Simulation summary

Task: estimate the DFT (r2SCAN) result for Ba2Sr4Ca in C2/m.
Answer: mean Bader atomic volume of barium 56.6 Å^3, mean Bader atomic volume of strontium 55.5 Å^3 and mean Bader atomic volume of calcium 71.1 Å^3

Task: estimate the r2SCAN+rVV10 result for monoclinic Rb3KU2Se6 in C2/m.
Answer: mean Bader atomic volume of rubidium 29.4 Å^3, mean Bader atomic volume of potassium 20.9 Å^3, mean Bader atomic volume of uranium 21.6 Å^3 and mean Bader atomic volume of selenium 40.0 Å^3

Q: What does r2SCAN+rVV10 give for rhombohedral PtO2 in R-3m?
A: The mean Bader atomic volume of platinum is 14.1 Å^3 and the mean Bader atomic volume of oxygen is 13.1 Å^3.

Q: What does DFT (r2SCAN) give for hexagonal Y2IrGa3 in P63/mmc?
A: The mean Bader atomic volume of yttrium is 15.8 Å^3, the mean Bader atomic volume of iridium is 25.4 Å^3 and the mean Bader atomic volume of gallium is 18.1 Å^3.

Q: What does r2SCAN+rVV10 give for Ag2SbSe2S in Cmc21?
A: The mean Bader atomic volume of silver is 21.3 Å^3, the mean Bader atomic volume of antimony is 24.6 Å^3, the mean Bader atomic volume of selenium is 27.2 Å^3 and the mean Bader atomic volume of sulfur is 25.7 Å^3.

Q: What does DFT (r2SCAN) give for tetragonal GdCuOTe in P4/nmm?
A: The mean Bader atomic volume of gadolinium is 16.0 Å^3, the mean Bader atomic volume of copper is 14.2 Å^3, the mean Bader atomic volume of oxygen is 12.9 Å^3 and the mean Bader atomic volume of tellurium is 32.6 Å^3.

Task: estimate the DFT (r2SCAN) result for orthorhombic Mg4PdPt5 in Pmmm.
Answer: mean Bader atomic volume of magnesium 5.2 Å^3, mean Bader atomic volume of palladium 15.1 Å^3 and mean Bader atomic volume of platinum 23.7 Å^3

Task: estimate the r2SCAN+rVV10 result for orthorhombic Rb2LiSb in Cmcm.
Answer: mean Bader atomic volume of rubidium 33.8 Å^3, mean Bader atomic volume of lithium 5.2 Å^3 and mean Bader atomic volume of antimony 81.7 Å^3

Task: estimate the DFT (r2SCAN) result for trigonal LaPdSbO6 in P312.
Answer: mean Bader atomic volume of lanthanum 19.3 Å^3, mean Bader atomic volume of palladium 10.9 Å^3, mean Bader atomic volume of antimony 9.0 Å^3 and mean Bader atomic volume of oxygen 14.2 Å^3

Q: What does r2SCAN+rVV10 give for triclinic C10H12S4 in P-1?
A: The mean Bader atomic volume of carbon is 9.8 Å^3, the mean Bader atomic volume of hydrogen is 6.3 Å^3 and the mean Bader atomic volume of sulfur is 25.1 Å^3.

Task: estimate the DFT (r2SCAN) result for monoclinic Na3Bi(AsO4)(BO3) in P21/m.
Answer: mean Bader atomic volume of sodium 9.1 Å^3, mean Bader atomic volume of bismuth 19.1 Å^3, mean Bader atomic volume of boron 1.9 Å^3, mean Bader atomic volume of arsenic 8.0 Å^3 and mean Bader atomic volume of oxygen 17.7 Å^3

Q: What does r2SCAN+rVV10 give for monoclinic C13H12N4O in P21?
A: The mean Bader atomic volume of carbon is 9.6 Å^3, the mean Bader atomic volume of hydrogen is 6.4 Å^3, the mean Bader atomic volume of oxygen is 14.5 Å^3 and the mean Bader atomic volume of nitrogen is 14.6 Å^3.